First-principles data

We ran r2SCAN+rVV10 on the point defect Se_i^{×} in orthorhombic CdHg3SeTe3 (space group Amm2, #38) (32-atom cell, from the pure elements) and found that its defect formation energy is 0.92 eV.
We ran DFT (PBEsol) on the point defect Br_i^{×} in rhombohedral Na2CdSnBr6 (space group R3, #146) (30-atom cell, from the pure elements) and found that its defect formation energy is 0.38 eV.
When the (010) surface of monoclinic Ga5PAs2Sb2 (space group Cm, #8) (8.2 Å film) is calculated with hybrid DFT (HSE06), the theoretical direct band gap is 1.516 eV.
When the (110) surface of tetragonal AgAlO2 (space group I-42d, #122) (10.5 Å film) is calculated with DFT (r2SCAN), the valence band maximum below the vacuum level is 6.11 eV.
We ran DFT (r2SCAN) on monoclinic FeCoNi2 (space group Pm, #6) and found that its heat of formation is -0.05 eV per atom.
When the point defect V_Zn^{×} (site 1 of 2) in tetragonal TiRh4Zn2Ge (space group P4/mmm, #123) (32-atom cell, from the pure elements) is calculated with DFT (PBEsol), the defect formation energy is 0.85 eV.
When the point defect v_V^{×} in triclinic TaNb4VC3 (space group P1, #1) (36-atom cell, from the pure elements) is calculated with MACE-MPA-0 (machine-learned potential), the defect formation energy is 3.89 eV.
When a (100) film of TiPt3 (about 8 Å thick, with Ni for the outermost Pt) is calculated with DFT (r2SCAN), the density of states N(E) averaged over approximately EF ± 0.2 eV is 1.007 states/eV per atom.
We ran r2SCAN+D3(BJ) on the point defect Cu_Ag in orthorhombic AgS2 (space group Fmmm, #69) (1 in 10) and found that its density of states N(E) averaged over approximately EF ± 0.4 eV is 0.146 states/eV per atom.
When the (11-20) surface of HgSnBi2 (space group R-3m) (8.8 Å film) is calculated with optB86b-vdW, the density of states N(E) averaged over approximately EF ± 0.2 eV is 0.635 states/eV per atom.
We ran r2SCAN+D3(BJ) on In substituting for V in HfVS4 (space group P-3m1) (1 in 6) and found that its ΔE_sub is 1.73 eV.
We ran r2SCAN+D3(BJ)-ATM on the (100) surface of orthorhombic ZrMo2B4 (space group Immm, #71) (7.8 Å film) and found that its workfunction is 4.31 eV.